Calculated properties

When PdPtZn2O4 (space group R-3m) (2/2 superlattice) is calculated with DFT (PBEsol), the heat of formation is -0.82 eV per atom.
When Nb2Cr3Co (space group R-3m) is calculated with DFT (PBEsol), the average volume per atom is 13.1 Å^3/atom.